Task: estimate the hybrid DFT (HSE06) result for Ga substituting for In (14-fold site) in Ca4MgIn3 (space group R-3m) (1 in 12).
Answer: substitution energy E_sub 0.27 eV

Task: estimate the hybrid DFT (HSE06) result for Sb substituting for P (3-fold site) in Sr3Ag2Zn2P4 (space group P-3m1) (1 in 12).
Answer: substitution energy E_sub 0.55 eV

Q: What does hybrid DFT (HSE06) give for phosphorus substituting for nitrogen (3-fold site) in h-ditungsten trinitride (substitution level 1/24) (remark: doubtful: it includes the strain energy of another functional's geometry)?
A: The substitution energy E_sub is -0.55 eV.

Q: What does hybrid DFT (HSE06) give for iodine substituting for sulfur (site 1 of 3) in wurtzite-stannite copper zinc germanium sulfide (space group Pmn2₁) (substitution level 1/16) (remark: doubtful: it includes the strain energy of another functional's geometry)?
A: The substitution energy E_sub is 1.93 eV.

Q: What does r2SCAN+SOC give for arsenic substituting for nitrogen (site 3 of 3) in Mg₂GaPN₄ (space group Pmn2₁) (substitution level 1/16) (remark: doubtful: it includes the strain energy of another functional's geometry)?
A: The substitution energy E_sub is 2.81 eV.

Task: estimate the DFT (LDA) result for copper substituting for platinum in Y₂PtSi₃ (space group P6/mmm) (substitution level 1/4).
Answer: substitution energy E_sub 1.66 eV

Q: What does hybrid DFT (HSE06) give for In substituting for Pd in ZrPdSi (space group Pnma) (1 in 8)?
A: The substitution energy E_sub is 2.73 eV.

Task: estimate the rMS-RPBEl result for Se substituting for O (5-fold site) in Mg6ZrO8 (space group Fm-3m) (1 in 32) (remark: doubtful: it includes the strain energy of another functional's geometry).
Answer: substitution energy E_sub 4.47 eV

Task: estimate the hybrid DFT (HSE06) result for Si substituting for Al (6-fold site) in Ba3Mg2Al7 (space group R-3m) (1 in 28) (remark: doubtful).
Answer: substitution energy E_sub 0.11 eV

Q: What does DFT (r2SCAN) give for iodine substituting for selenium in ordered ZnS₀.₂Se₀.₈ (space group I4̄) (substitution level 1/16)?
A: The substitution energy E_sub is 2.33 eV.

Q: What does DFT (r2SCAN) give for strontium substituting for bismuth in anti-ThCr2Si2-type La₂BiO₂ (substitution level 1/5)?
A: The substitution energy E_sub is 1.16 eV.

Q: What does hybrid DFT (HSE06) give for phosphorus substituting for oxygen in spinel Mg₂VO₄ (substitution level 1/16) (remark: doubtful: it includes the strain energy of another functional's geometry)?
A: The substitution energy E_sub is 6.59 eV.

Q: What does AM05 give for lanthanum substituting for niobium in M-yttrium niobate (substitution level 1/4) (remark: doubtful: it includes the strain energy of another functional's geometry)?
A: The substitution energy E_sub is 3.59 eV.

Task: estimate the hybrid DFT (HSE06) result for silicon substituting for aluminum (next to 1 Al) in Ca₅Al₄ (space group C2/m) (substitution level 1/16).
Answer: substitution energy E_sub -0.77 eV

Q: What does vdW-DF-cx give for indium substituting for silicon in BaSiSe₃ (space group C2/m) (substitution level 1/8) (remark: doubtful: it includes the strain energy of another functional's geometry)?
A: The substitution energy E_sub is 1.31 eV.

Q: What does PET-MAD-S 1.6 (machine-learned potential) give for phosphorus substituting for arsenic (next to 4 Ti) in Ba₂Ti₂Fe₂As₄O (space group Fmmm) (substitution level 1/12)?
A: The substitution energy E_sub is -0.13 eV.

Q: What does r2SCAN+rVV10 give for phosphorus substituting for oxygen (1-fold site) in alpha-vanadium pentoxide (substitution level 1/20)?
A: The substitution energy E_sub is 1.96 eV.

Task: estimate the SOGGA11 result for lanthanum substituting for zirconium (site 1 of 4) in Zr₅Te₆ (space group P3̄m1) (substitution level 1/15) (remark: doubtful: it includes the strain energy of another functional's geometry).
Answer: substitution energy E_sub -0.29 eV

Task: estimate the r2SCAN+SOC result for calcium substituting for platinum in tetragonal diplatinum silicide (substitution level 1/16).
Answer: substitution energy E_sub 1.87 eV

Task: estimate the DFT (r2SCAN) result for Gd substituting for Y in YIrZn (space group P31m) (1 in 9).
Answer: substitution energy E_sub 0.17 eV

Task: estimate the DFT (r2SCAN) result for Ge substituting for N (site 3 of 3) in Y2C3N6 (space group C2/m) (1 in 18).
Answer: substitution energy E_sub 5.89 eV

Q: What does rev-vdW-DF2 give for Ta substituting for Ge in β-MoGe2 (space group I4/mmm) (1 in 18) (remark: doubtful: it includes the strain energy of another functional's geometry)?
A: The substitution energy E_sub is 0.86 eV.

Task: estimate the hybrid DFT (HSE06) result for magnesium substituting for sulfur (site 1 of 3) in Cu₂C₃S₃ (space group P1̄) (substitution level 1/12) (remark: doubtful: it includes the strain energy of another functional's geometry).
Answer: substitution energy E_sub 0.38 eV

Q: What does MACE-MPA-0 (machine-learned potential) give for In substituting for Cd in CsMg2Cd2As3 (space group Pmmm) (1 in 8)?
A: The substitution energy E_sub is 0.33 eV.